tetragonal STO, W at the Ti position (W_Ti), in the q = +2 charge state; DFT (r2SCAN) (remark: such values missed their lab check, which had only other elements); initial-state Sr 3d BE shift vs. the perfect crystal (avg. of 6 atoms, 3.4 Å from defect center): 0.03 eV; initial-state Sr 3d BE shift vs. the perfect crystal (avg. of 2 atoms, 3.5 Å from defect center): 0.03 eV; initial-state shift in Ti 2p core-electron binding energy (ΔCEBE) from its perfect-crystal value, for a single atom 4.0 Å from the defect center: 0.03 eV; initial-state shift in Ti 2p core-electron binding energy (ΔCEBE) from its perfect-crystal value, for a single atom 5.5 Å from the defect center: 0.04 eV